First-principles data

Within PBEsol on HSE06 geometries, Cr on Al's site in wurtzite AlN in P63mc (charge -1, spin 2, about C3v symmetry, nucleus: Al with 4 N at 1.88 to 1.90 Å, 5.36 Å from the atom with the most spin, mean of 6 alike) (remark: the isotropic part lacks core polarization) is found to have an isotropic ²⁷Al hyperfine coupling a of 0.61 MHz and an axial ²⁷Al hyperfine coupling b (A∥ = a + 2b) of 0.14 MHz. Within PBEsol ΔSCF on r2SCAN+rVV10 geometries, a C atom (in C3H8AlO2; bonded to H, O and 2 C) of the adsorbed product of the step O-AlMe(OiPr)* + H2O → O-Al(OH)(OiPr)* + CH4 (earlier: AlMe2(OiPr) monomer binds at O-H and loses Me as CH4) on hydroxylated (0001) slab of hexagonal La$_2$O$_3$ (OH coverage: 10.0 nm⁻²) (0.83 nm⁻² coverage) (remark: its lab check passed, but had no case like this; one of several forms of this termination; the surface is metastable, as it has a lower form; the product may have lower forms; a little less sure, as it converged slowly) is found to have a core-level C 1s binding energy (from the vacuum level of the adsorbate-free surface, calibrated to one measured line) of 290.45 eV.